| formula | system | functional | remark | result |
|---|---|---|---|---|
| a-HfO2 slab with 6.7 surface OH per nm² | reaction O-H* + Ru(EtCp)2 → O-Ru(EtCp)* + EtCpH (Ru(EtCp)2 = bis(ethylcyclopentadienyl)ruthenium) at a full inhibitor layer of acetylacetone (enol) (bound by Hacac + OH* → C5H7O2* + H2O; 3.3 per nm²), at a gas pressure of 10 Pa, in a 1.19 nm² simulation cell | transition-state theory on r2SCAN+rVV10 | not checked against measurements; a higher saddle may lie on the way; a surface atom is drawn up, over an unknown barrier; an unconfirmed saddle; crowded by its periodic images; one patch of a glass that a learned potential made; with estimated vibrations | log10 of the net rate per site in s⁻¹ at 150 °C, ignoring competing reactions -46.2; log10 of the net rate per site in s⁻¹ at 250 °C, ignoring competing reactions -37.7; log10 of the net rate per site in s⁻¹ at 350 °C, ignoring competing reactions -31.9 |
| a-Si3N4 with 4.3 NH2/nm² and 4.3 NH/nm² | reaction Mo(CO)6 → MoC6O6(NH2)* (in which the surface's Si-N bond parts, with what it took from the surface in brackets) at a full inhibitor layer of HCOOH (bound by HCOOH + NH2* → CHO2* + NH3; 4.3 per nm²), at a gas pressure of 10 Pa, in a 1.16 nm² simulation cell | transition-state theory on optB88-vdW//r2SCAN+rVV10 | not checked against measurements; its edge-sharing tetrahedra may be unusually reactive; one patch of a glass that a learned potential made; the slab has a lower form; with estimated vibrations | log10 of the net rate per site in s⁻¹ at 150 °C, ignoring competing reactions -11.8; log10 of the net rate per site in s⁻¹ at 250 °C, ignoring competing reactions -10.0; log10 of the net rate per site in s⁻¹ at 350 °C, ignoring competing reactions -8.7 |
| bare TiN(100) | reaction [C2HN3]H* + RuO4 → [C2HN3]ORuO2(OH)* at a full inhibitor layer of 1,2,4-triazole (bound by triazole → C2H2N3* + ½ H2; 5.6 per nm²), 1.78 nm² cell, gas at 10 Pa | transition-state theory on optB88-vdW//r2SCAN+rVV10 | not checked against measurements; with estimated vibrations | log10 of the net rate per site in s⁻¹ at 150 °C, ignoring competing reactions -12.9; log10 of the net rate per site in s⁻¹ at 250 °C, ignoring competing reactions -10.4; log10 of the net rate per site in s⁻¹ at 350 °C, ignoring competing reactions -8.7 |
| a-Al2O3 slab with 7.2 surface OH per nm² | reaction MoCl5 → MoCl4* + Cl* at a full inhibitor layer of hexafluoroacetylacetone (enol) (bound by Hhfac + OH* → C5HO2F6* + H2O; 2.7 per nm²), at a gas pressure of 10 Pa, in a 1.11 nm² simulation cell | transition-state theory on r2SCAN+rVV10 | not checked against measurements; a product has no bond to the surface, and might desorb; a surface atom is drawn up, over an unknown barrier; an unconfirmed saddle; one patch of a glass that a learned potential made; other bonds change too; the product can fall back, so it assumes a further step that takes 1 s; the slab has a lower form; with estimated vibrations | log10 of the net rate per site in s⁻¹ at 250 °C, ignoring competing reactions -16.1; log10 of the net rate per site in s⁻¹ at 400 °C, ignoring competing reactions -13.2; log10 of the net rate per site in s⁻¹ at 550 °C, ignoring competing reactions -12.9 |
| pristine Ru(0001) | reaction HfCl4 → HfCl3* + Cl* at a full inhibitor layer of methanesulfonic acid (bound by MeSO3H → CH3SO3* + ½ H2; 5.7 per nm²), at a gas pressure of 10 Pa, in a 1.57 nm² simulation cell | transition-state theory on r2SCAN+rVV10 | not checked against measurements; a product has no bond to the surface, and might desorb; from a constrained structure, not a true saddle; includes a rearrangement of the surface; the inhibitors move aside, over an unknown barrier; the product can fall back, so it assumes a further step that takes 1 s; the top may be a constrained point on the way into the layer; with estimated vibrations | log10 of the net rate per site in s⁻¹ at 150 °C, ignoring competing reactions -10.5; log10 of the net rate per site in s⁻¹ at 250 °C, ignoring competing reactions -8.5; log10 of the net rate per site in s⁻¹ at 350 °C, ignoring competing reactions -8.1 |
| a-SiO2 slab with 4.1 surface OH per nm² | reaction O-H* + MoCl5 → O-MoCl4* + HCl at a full inhibitor layer of trimethoxy(propyl)silane (bound by Si(nPr)(OMe)3 + H* → SiC5H13O2* + CH4O; 2.8 per nm²), at a gas pressure of 10 Pa, in a 1.45 nm² simulation cell | transition-state theory on rev-vdW-DF2//r2SCAN+rVV10 | not checked against measurements; a higher saddle may lie on the way; one patch of a glass that a learned potential made; the slab has a lower form; with estimated vibrations | log10 of the net rate per site in s⁻¹ at 250 °C, ignoring competing reactions -26.8; log10 of the net rate per site in s⁻¹ at 400 °C, ignoring competing reactions -20.9; log10 of the net rate per site in s⁻¹ at 550 °C, ignoring competing reactions -17.2 |
| pristine Mo(110) | reaction MoO2(acac)2 → C10H13MoO6* + H* (by C-H scission; MoO2(acac)2 = bis(acetylacetonato)dioxomolybdenum) at a full inhibitor layer of (dimethylamino)trimethylsilane (bound by SiMe3(NMe2) → SiC5H14N* + ½ H2; 2.0 per nm²), less one molecule per cell,, at a gas pressure of 10 Pa, in a 1.54 nm² simulation cell | transition-state theory on rev-vdW-DF2//r2SCAN+rVV10 | not checked against measurements; its electronic state is in doubt; with estimated vibrations | log10 of the net rate per site in s⁻¹ at 150 °C, ignoring competing reactions 4.2; log10 of the net rate per site in s⁻¹ at 250 °C, ignoring competing reactions 4.1; log10 of the net rate per site in s⁻¹ at 350 °C, ignoring competing reactions 4.1 |
| pristine Cu(100) | reaction aniline → C6H6N* + H* (by C-H scission), at a gas pressure of 10 Pa, in a 1.01 nm² simulation cell | transition-state theory on r2SCAN+rVV10 | this method missed its lab check on sticking probabilities; assumes that the H is carried off; with estimated vibrations | log10 of the net rate per site in s⁻¹ at 150 °C, ignoring competing reactions -2.3; log10 of the net rate per site in s⁻¹ at 250 °C, ignoring competing reactions 0.3; log10 of the net rate per site in s⁻¹ at 350 °C, ignoring competing reactions 0.4; log10 of the net rate per site in s⁻¹ at 450 °C, ignoring competing reactions 0.3 |
| pristine W(110) | reaction C4H9* + NH3 → C4H10 + NH2* at a full inhibitor layer of butanethiol (bound by BuSH → C4H9* + S* + ½ H2; 2.7 per nm²), at a gas pressure of 10 Pa, in a 1.48 nm² simulation cell | transition-state theory on optB88-vdW//r2SCAN+rVV10 | r2SCAN+rVV10 missed its lab check on layers' densities and losses; includes a rearrangement of the surface; the loss may only thin the layer | log10 of the net rate per site in s⁻¹ at 150 °C, ignoring competing reactions -4.5; log10 of the net rate per site in s⁻¹ at 250 °C, ignoring competing reactions -3.3; log10 of the net rate per site in s⁻¹ at 350 °C, ignoring competing reactions -2.5; log10 of the net rate per site in s⁻¹ at 450 °C, ignoring competing reactions -1.9 |
| 2×1-reconstructed Si(100) with both atoms of each dimer terminated by one H apiece | reaction Si-H* + TiI4 → Si-I* + TiHI3, at a gas pressure of 10 Pa, in a 1.18 nm² simulation cell | transition-state theory on rev-vdW-DF2//r2SCAN+rVV10 | this method missed its lab check on sticking probabilities | log10 of the net rate per site in s⁻¹ at 150 °C, ignoring competing reactions -8.7; log10 of the net rate per site in s⁻¹ at 250 °C, ignoring competing reactions -7.3; log10 of the net rate per site in s⁻¹ at 350 °C, ignoring competing reactions -6.4; log10 of the net rate per site in s⁻¹ at 450 °C, ignoring competing reactions -5.6 |
| amorphous Ta2O5 with 4.7 OH per nm² | reaction C5H13O2Si* + H2 → C5H14O2Si + H* at a full inhibitor layer of trimethoxy(propyl)silane (bound by Si(nPr)(OMe)3 + H* → SiC5H13O2* + CH4O; 1.6 per nm²), 1.27 nm² cell, gas at 10 Pa | transition-state theory on r2SCAN+rVV10 | this method missed its lab check on layers' densities and losses; one patch of a glass that a learned potential made; the loss may only thin the layer; the slab has a lower form | log10 of the net rate per site in s⁻¹ at 150 °C, ignoring competing reactions -25.0; log10 of the net rate per site in s⁻¹ at 250 °C, ignoring competing reactions -19.7; log10 of the net rate per site in s⁻¹ at 350 °C, ignoring competing reactions -16.1; log10 of the net rate per site in s⁻¹ at 450 °C, ignoring competing reactions -13.5 |